[HSE06 on r2SCAN geometries] amorphous phase of In-Ga-Zn-O with 1:1:2 cation stoichiometry, Ga atom (bonded to 5 O; 3.69 Å from the defect) at interstitial H (charge -1; as a hydroxyl; nearest metals Zn at 2.4 Å, Zn at 2.5 Å, Zn at 2.6 Å, In at 2.8 Å and Zn at 3.1 Å) (remark: such values missed their lab check; a learned potential made the glass; it may ionize in a larger cell; metals trap two of the electrons, and in HSE06 such forms are almost never as stable as charge +1): quadrupole interaction constant C_Q of the ⁷¹Ga nucleus = -11.7 MHz
[r2SCAN-D4//ωB97X-D3(BJ)] gaseous GaCl(NMe2), name: chloro(dimethylamido)gallium (remark: not checked against measurements): ionisation energy (vertical) = 8.25 eV, first adiabatic ionization energy = 7.33 eV, EA (vertical) = 1.63 eV, electron affinity (adiabatic) = 2.27 eV, vertical detachment energy of the anion = 2.79 eV
[HSE06-D3(BJ)//r2SCAN+rVV10] bare NiO(100) surface, reaction Ni(CH3COO)* + CH3COOH(g) → Ni(CH3COO)2* + H* (on O) at a top Ni atom (originally bonded to 5 O), simulation cell with a 1.38 nm² cross-section parallel to the surface (remark: not checked against measurements): ΔE of ligand uptake = -0.83 eV
[rev-vdW-DF2] single As_Si defect 4.5 Å beneath the Si-terminated IrSi(011) surface, indices refer to a cell with b < a < c (remark: this method missed its lab check on pure metals; a whole plane shifted sideways, so it may depend on the slab's size): E_form(As_Si) with respect to AsH3(g) − 3/2 H2(g) and solid Si = 0.10 eV
[r2SCAN meta-GGA] hexagonal lanthanum(III) oxide, vacancy–Si complex (VO–SiLa), energetically preferred configuration in each charge state (remark: not checked against measurements): charge-state +3 relaxation volume, Fermi level pinned to the valence band edge = 1.2 Å^3, relaxation volume ΔV_rel of the +3 charge state, Fermi energy at the conduction band edge = 2.1 Å^3, strain derivative of the defect formation energy, dE_f/dε, for biaxial tension in the (001) plane, q = +3, EF at the VBM = 306 meV/%, dE_f/dε for uniaxial stress ∥ [100] (ε > 0 in tension, q = +3, EF = E_VBM, min. over orientations) = -7 meV/%, maximum strain derivative of the defect formation energy over orientations, uniaxial tension along [100], charge state +3, Fermi level at the VBM = 98 meV/%
[HSE06-D3(BJ)//r2SCAN+rVV10] H-covered Si(110) surface, apart from the reacting sites, reaction SiH2Cl2(g) → SiH2Cl* + Cl* (dissociative adsorption) at two top atoms that surface each other across a trough (bare Si and bare Si), cell cross-section 1.25 nm² parallel to the surface (remark: not checked against measurements): adsorption energy of the reactant before it reacts (negative values mean binding) = -0.44 eV, reaction energy relative to the separated reactants = -2.54 eV
[r2SCAN+rVV10//rev-vdW-DF2] the reaction Ru(acac)(CO)* → Ru(acac)* + CO* on Al-terminated RuAl(100), acac: acetylacetonate (remark: the same calculation in rev-vdW-DF2 missed its lab check; the saddle has no imaginary mode on a rigid slab; the barrier may be too low, as DFT didn't follow the whole path): Ea from the adsorbed reactant = 2.52 eV
[r2SCAN with HSE06 band edges] yttrium aluminum garnet (Y3Al5O12), Ru substitutional on Y (RuY), under the most favourable growth conditions for the dopant, Δμ_Ru = 0 eV and Δμ_Y = -7.39 eV relative to the elemental phases (remark: not checked against measurements): energy of formation for net charge +2 with the electron chemical potential at the VBM = -1.68 eV, energy of formation for net charge +1 with the electron chemical potential at the VBM = -0.32 eV, energy of formation for net charge 0 with the electron chemical potential at the VBM = 2.21 eV, energy of formation for net charge -1 with the electron chemical potential at the VBM = 5.93 eV, energy of formation for net charge -2 with the electron chemical potential at the VBM = 11.40 eV, formation energy for EF in the middle of the band gap = 2.21 eV
[r2SCAN meta-GGA] amorphous phase of In-Ga-Zn-O with 5:1:6 cation stoichiometry, In atom (neighbours O at 2.01, 2.08, 2.19, 2.22 and 2.40 Å; nearest metal In at 3.11 Å; 6.75 Å from the defect) at an O vacancy (charge +1; the missing O was bonded to 2 In and 2 Zn; nearest metals In at 1.7 Å, In at 2.1 Å, Zn at 2.4 Å, Zn at 2.7 Å and Zn at 2.9 Å) (remark: not checked against measurements; a learned potential made the glass; it may ionize in a larger cell; this method's Ga and In couplings were 30 to 70% too small in two measured radicals; the isotropic part lacks core polarization; this form is never the stable one in HSE06): isotropic hyperfine constant A_iso of ¹¹⁵In = 44.5 MHz, principal ¹¹⁵In hyperfine coupling constant of least magnitude = 44.0 MHz, principal ¹¹⁵In hyperfine coupling constant of intermediate magnitude = 44.2 MHz, principal hyperfine parameter Aii of ¹¹⁵In (largest in magnitude) = 45.3 MHz
[transition-state theory on rev-vdW-DF2//r2SCAN+rVV10] OH-terminated amorphous SiO2 (4.1 OH nm⁻²), reaction O-H* + Ru(PhEt)(Et-chd) → O-Ru(PhEt)(Et-chd·H)* (Ru(PhEt)(Et-chd) = (1-ethyl-1,4-cyclohexadiene)(ethylbenzene)ruthenium) at a full inhibitor layer of butylphosphonic acid (bound by BuPO3H2 + OH* → PC4H10O3* + H2O; 3.4 per nm²), lateral cell area 1.45 nm², under 10 Pa of gas (remark: not checked against measurements; a structure isn't fully relaxed; from a constrained structure, not a true saddle; one patch of a glass that a learned potential made; the slab has a lower form; with estimated vibrations): log10 of the surface reaction rate constant relative to the adsorbed state, k in s⁻¹, T = 250 °C = -51.6
[r2SCAN + T-matrix and Boltzmann transport] zinc-blende GeSi (No. 216), Cr substitutional on Ge (CrGe), ordered configuration, charge state 0, spin S = 2/2, n_def = 1 × 10²⁰ cm⁻³ (remark: this method missed its lab check; leaves out scattering by the defect's spin or reorientation; the real, disordered material conducts heat much less well): defect contribution to the mean phonon scattering rate at 0.5 THz = 0.029 ns⁻¹, defect contribution to the mean phonon scattering rate at 1 THz = 0.48 ns⁻¹, defect contribution to the mean phonon scattering rate at 1.5 THz = 2.8 ns⁻¹, defect contribution to the mean phonon scattering rate at 2 THz = 13 ns⁻¹, defect contribution to the mean phonon scattering rate at 3 THz = 89 ns⁻¹, defect contribution to the mean phonon scattering rate at 4 THz = 55 ns⁻¹
[ωB97X-D3(BJ)] gaseous WF5(NHMe)⁻, doublet, anion of: pentafluoro(methylamido)tungsten: maximum Hirshfeld Nα − Nβ on one F atom = 0.06, Hirshfeld spin population on the methylamido ligand = 0.04
[HSE06 on r2SCAN+rVV10 geometries] t-ZrO2 (001) slab in vacuum (P42/nmc, 8 cation layers), indices based on a 3.6 × 3.6 × 5.2 Å unit cell, bare surfaces (remark: not checked against measurements): surface energy (mean of both faces) = 1.27 J/m^2, energy measured from that of the bulk P21/c monoclinic structure = 352.3 meV per cation, relative energy of the parent bulk polymorph, referenced to bulk monoclinic P21/c = 95.3 meV per cation, magnitude of the vacuum potential step across the slab = 0.00 eV
[LAK + Boltzmann transport with a constant mean free path] LiCaPb (No. 187), after r2SCAN structural relaxation (remark: not checked against measurements): transverse ordinary magnetoresistance Δρ/ρ0 (three-axis mean, B × mean free path = 100 T·nm) = 1.4 %, transverse ordinary magnetoresistance Δρ/ρ0 (three-axis mean, B × mean free path = 1000 T·nm) = 38 %, orbital Δρ/ρ (B ∥ I, three-axis average, Bℓ = 100 T nm) = 0.27 %, orbital Δρ/ρ (B ∥ I, three-axis average, Bℓ = 1000 T nm) = 3.0 %
[PBE0-D3(BJ)] gas-phase reaction Mg(OiPr)2 + H2O → Mg(OH)(OiPr) + iPrOH (remark: not checked against measurements; the saddle lies below the separated products; the reactants first form a complex; the barrier from the reactants' complex may be much higher): enthalpy of activation, ΔH‡, at T = 298 K for a single step, with separated reactants as the zero of enthalpy = -88.9 kJ/mol, ΔS_act at 298 K, 1 bar (one step, reactants at infinite separation) = -152 J/(mol K)
[r2SCAN meta-GGA] amorphous phase of In-Ga-Zn-O with 1:4:1 cation stoichiometry, O atom (bonded to 2 In and 1 Ga; 2.58 Å from the defect) at an O vacancy holding one H (charge +1; as H on metal; the missing O was bonded to 1 In and 2 Ga; nearest metals Ga at 1.7 Å, Ga at 1.9 Å, In at 2.2 Å, Ga at 3.4 Å and In at 3.4 Å) (remark: not checked against measurements; a learned potential made the glass; without the cell's charged background, about 0.2 eV higher per unit of positive charge; with the core hole its sign may differ): O 1s BE shift (initial state only) vs. mean O BE of the defect-free film = -0.19 eV, initial-state chemical shift of the O 1s XPS binding energy from the same atom's defect-free value = 0.47 eV
[r2SCAN+rVV10] hydroxyl-terminated α-Al2O3(0001) at a bridging OH coverage of 15.3 nm⁻², surface O atom (bonded to H and 2 Al, and to Ru of the adsorbate; donating 2 H bonds to O; 0.1 Å above the adsorbate-free surface's top heavy atom) beside the adsorbed product of the step Ru(chd)(CO)3 → Ru(chd)(CO)2* + CO (chd = 1,3-cyclohexadiene), areal coverage of 0.73 per square nanometer (remark: the product may have lower forms): O–H bond length = 0.98 Å, shortest O–Al bond = 1.87 Å, largest bond length d(O–Al) = 2.05 Å, substrate–adsorbate bond distance d(O–Ru) = 2.38 Å, H-to-acceptor separation in the shortest hydrogen bond donated to oxygen = 2.05 Å
[RPBE + transition-state theory with a kT/h prefactor] a regular In-O bond near the interface of amorphous Al2O3 on amorphous InGaZn4O7, 2.0 Å into the amorphous InGaZn4O7 from interface 2, total charge 0, reaction: among the atoms of In-O + HF, a step that breaks In-O, Zn-F, Zn-O, Zn-O, O-H and Al-O and forms In-F, Zn-O, Zn-O, Zn-F, O-Al, Al-O and O-H (remark: one path at one site in one model; a more direct path may be much lower; not checked against measurements): log10 of the reverse-reaction rate per second with zero-point vibrational energy correction, 125 °C = 6.8, log10 of the reverse-reaction rate per second with zero-point vibrational energy correction, 400 °C = 9.5
[optB88-vdW on rev-vdW-DF2 geometries] bare Mo(110), ordered monolayer of the phosphonic acid C11H25O4P (R-PO(OH)2 → RPO3H* + ½ H2, R = 11-hydroxyundecyl), 4.77 molecules per nm², 1 per cell (remark: not checked against measurements; noisy by about 0.05 eV): bare-surface work function Φ0 = 4.85 eV
[ωB97M-V/SMD//B3LYP-D4 with no outer waters] [Cu(HSO4)(H2O)5]⁺ in aqueous solution, octahedral, doublet, ligand bound by 1 sulfuryl O, protonated at sulfuryl O; ligand, in any protonation state: sulfate: Wiberg bond order from Cu to the ligand's sulfuryl O = 0.20, lowest Wiberg index between copper and an aqua ligand = 0.05, largest Cu–water Wiberg bond order = 0.20
[rev-vdW-DF2] TiSi (Pnma), (210) surface, outer planes as cut: Ti2/Ti2/Si2/Si2 at depths of 0.0/0.5/0.6/2.3 Å, axes: 6.5 × 3.6 × 5.0 Å (remark: not checked against measurements): surface energy (at mid-range chemical potentials) = 3.18 J/m^2, surface energy (Si-poor limit) = 3.04 J/m^2, surface energy (Si-rich limit) = 3.33 J/m^2
[PBE0-D3(BJ) on r2SCAN+rVV10 geometries] H-free amorphous silicon oxycarbide with 9 at.% C (Si42C10O64 model), one CO2 molecule, energetically preferred site in one glass model, centered 2.91 Å from the nearest atom of the unperturbed network, closest approach C–O at 2.93 Å (remark: not checked against measurements; the glass is a bond-switching model; for the intact gas, which may also react with the glass): solution energy (relative to the free gas, negative if bound) = -0.49 eV
[r2SCAN meta-GGA] amorphous InGaZnO4 generated with a cooling rate of 3 K/ps, 24 Zn atoms, pristine, quenched model 2 (remark: not checked against measurements; a learned potential made the glass): one-sigma scatter of initial-state 1s BE shifts among Zn atoms = 0.33 eV, minimum initial-state Zn 1s binding energy shift relative to the mean = -0.96 eV, maximum initial-state Zn 1s CLS (site BE minus the atoms' mean BE) = 0.73 eV
[optB86b-vdW on r2SCAN geometries] tungsten monocarbide (No. 187), Li diffusion via vacancies, on the W sublattice, in a pair with one W vacancy (remark: not checked against measurements; activation energies built on it missed their lab check): in-plane migration barrier, (001) plane = 2.98 eV, Em (3D), upper bound = 4.06 eV, E_saddle,max (solute hops) − E_min (solute–vacancy pair) = 0.76 eV